Computed values

DD-r2SCAN predicts that Va<sub>O</sub>-Ca<sub>Ga</sub> in β-Ga<sub>2</sub>O<sub>3</sub> (in its lowest form at each charge) (remark: not checked against measurements) has a relaxation volume at charge -1, Fermi level at the top of the valence band of 6.4 Å3, a relaxation volume in charge state -1 with the Fermi level at the conduction band minimum of -0.8 Å3, a linear strain dependence of the formation energy under in-plane biaxial tension on (001), defect charge -1, Fermi level pinned at the valence band edge of -76 meV/% and a formation energy change per unit tensile strain under [100] uniaxial stress, q = -1, E<sub>F</sub> at the valence band maximum of -50 meV/%.
r²SCAN gives Si<sub>Al</sub>-N<sub>O</sub> in alpha-Al<sub>2</sub>O<sub>3</sub> (in its lowest form at each charge) (remark: not checked against measurements) a relaxation volume at charge +1, Fermi level at the top of the valence band of -0.2 Å3 and a relaxation volume in charge state +1 with the Fermi level at the conduction band minimum of 7.7 Å3.
r²SCAN predicts that S on N's site next to a vacancy of Al in wurtzite AlN (P63mc) (in its lowest form at each charge) (remark: not checked against measurements) has a relaxation volume at charge -2, Fermi level at the top of the valence band of 11.8 Å3, a relaxation volume in charge state -2 with the Fermi level at the conduction band minimum of -1.7 Å3, a linear strain dependence of the formation energy under in-plane biaxial tension on (001), defect charge -2, Fermi level pinned at the valence band edge of -477 meV/%, a strain derivative of the defect formation energy for uniaxial stress along [100] (tensile strain positive), charge state -2, E<sub>F</sub> at the VBM, minimum over defect orientations of -185 meV/% and a formation energy change per unit tensile strain under [100] uniaxial stress, highest value over orientations, q = -2, E<sub>F</sub> at the valence band maximum of -163 meV/%.
HSEsol predicts that the Va<sub>Zn</sub> defect in sphalerite ZnTe (in its lowest form at each charge) (remark: not checked against measurements) has a relaxation volume at charge -1, Fermi level at the top of the valence band of -19.7 Å3, a relaxation volume in charge state -1 with the Fermi level at the conduction band minimum of -35.9 Å3, a linear strain dependence of the formation energy under in-plane biaxial tension on (001), defect charge -1, Fermi level pinned at the valence band edge of 58 meV/%, a strain derivative of the defect formation energy for uniaxial stress along [110] (tensile strain positive), charge state -1, E<sub>F</sub> at the VBM, minimum over defect orientations of 9 meV/% and a formation energy change per unit tensile strain under [110] uniaxial stress, highest value over orientations, q = -1, E<sub>F</sub> at the valence band maximum of 47 meV/%.